With WC, we obtain for TiVMo6N8 in P-3m1 (remark: doubtful: it includes the strain energy of another functional's geometry) a ΔE_mix vs. P63/mmc TiMo3N4 and P63/mmc VMo3N4 of -0.432 meV/atom.